At the HSE06 hybrid DFT level, tetragonal LiCd$_{2}$AlS$_{4}$ in I$\bar{4}$2m, tetragonal shows a theoretical band gap of 3.41 eV.

According to HSE06 hybrid DFT, Ga2Hf2O7 in C2/m has a theoretical band gap of 4.55 eV.